{"compound": "trigonal Be2HgZn3O6", "space_group": "P3m1", "method": "MACE-MPA-0 (machine-learned potential)", "G_VRH [GPa]": 21.52, "Young's modulus E in the Hill approximation [GPa]": 61.13, "elastic tensor component C11 [GPa]": 138.4, "elastic tensor component C12 [GPa]": 117.2, "elastic tensor component C13 [GPa]": 91.15, "elastic tensor component C33 [GPa]": 314.2}
{"compound": "LaAgTe2", "space_group": "P212121", "method": "DFT (r2SCAN)", "hole eff. mass (directional harmonic avg.) [m_0]": 0.559, "ω_max(Γ) of the simulation cell [cm⁻¹]": 167.2}
{"compound": "orthorhombic LaInSiSn", "space_group": "Pmmm", "method": "DFT (PBEsol)", "bulk modulus K [GPa]": 69}
{"compound": "FrMnBr2Cl", "space_group": "Cmcm", "method": "r2SCAN+rVV10", "remark": "not the ground state; doubtful", "hole eff. mass (directional harmonic avg.) [m_0]": 1.101}
{"compound": "orthorhombic Hg2ZnSeTe2", "space_group": "Imm2", "system": "at 3 GPa", "method": "DFT (r2SCAN)", "first-shell Se bond distance (max.) [Å]": 2.652, "(V − V0)/V0 [%]": -5.513}
{"compound": "tetragonal carborundum (SiC)", "space_group": "P4_2/mnm", "method": "RPA@r2SCAN", "E − E(P63mc) [meV/atom]": 95.85}
{"compound": "orthorhombic CdHg3ZnSe5", "space_group": "Imm2", "system": "at 4 GPa", "method": "B3PW91", "calculated lowest direct band-gap energy E_dir [eV]": 0.903}
{"compound": "monoclinic WRe2S2Se4", "space_group": "Cm", "method": "HSE06+D3(BJ)", "effective mass of electrons [m_0]": 0.66}
{"compound": "tetragonal MgCd4O5", "space_group": "I4/m", "method": "SevenNet-0 (machine-learned potential)", "ΔHf [eV per atom]": -1.3}
{"compound": "Bi2S2Te", "space_group": "C2/m", "system": "+0.75% uniaxial strain along [100]", "method": "rev-vdW-DF2", "volume [Å³ per atom]": 29}
{"compound": "cubic CrMn2Ni", "space_group": "Fm-3m", "system": "ε_biax = +1.2% in the (001) plane", "method": "PBEsol+SOC", "remark": "doubtful", "total magnetic moment per atom [μ_B/atom]": 1.0}
{"compound": "orthorhombic NbNi3", "space_group": "Pmmn", "system": "ε_biax = +0.8% in the (010) plane", "method": "DFT (r2SCAN)", "lowest optical phonon frequency at Γ (imaginary shown as negative) [cm⁻¹]": 137.5}
{"compound": "trigonal In3AlAsSb3", "space_group": "P3m1", "method": "WC", "electronic density of states near the Fermi level (within about 0.2 eV) [states/eV per atom]": 0.039}
{"compound": "rhombohedral YZr3Co6Al2", "space_group": "R3m", "method": "DFT (PBEsol)", "polycrystalline longitudinal sound velocity [km s⁻¹]": 5.774, "vt (polycrystal) [km s⁻¹]": 2.987, "Debye temperature derived from elastic moduli [K]": 410.6}
{"compound": "tetragonal Al5P2As3", "space_group": "I-4m2", "method": "PET-OMAD-S (machine-learned potential)", "elastic tensor component C44 [GPa]": 50.43, "VRH Poisson's ratio": 0.278, "empirical-model Hv [GPa]": 5.794, "polycrystalline longitudinal sound velocity [km s⁻¹]": 6.240, "vt (polycrystal) [km s⁻¹]": 3.463, "Debye temperature derived from elastic moduli [K]": 410.6}
{"compound": "monoclinic Ba2Li3Al", "space_group": "Cm", "method": "DFT (PBEsol)", "remark": "without LO-TO splitting", "top zone-centre optical mode [cm⁻¹]": 283}